Calculated properties

According to rev-vdW-DF2, the band of the bend of SiH bonded to three Si (4 modes per cell) at the reacting site before the step Si-H* + HfCp(NMe2)3 → Si-Hf(C5H5)(NMe2)2* + HNMe2 on H-terminated Si(100)-(2×1) (one H per dimer atom) (computational cell 1.2 nm² in area) (remark: not checked against measurements) has an IR band intensity per simulation cell (electric field along the surface normal) of 0.4 km/mol.
According to PBEsol, the band of the bend of OH bonded to Si (mixed with the Si-O stretch of OH bonded to Si; the 3rd highest in wavenumber of 4 such; 2 modes per cell) on amorphous SiO₂ slab bearing 4.1 OH per square nanometer of surface (computational cell 1.5 nm² in area) (remark: not checked against measurements; one small patch, and a learned potential made the glass; rough, from few k-points) has a total in-plane IR intensity per cell (both components added) of 380 km/mol.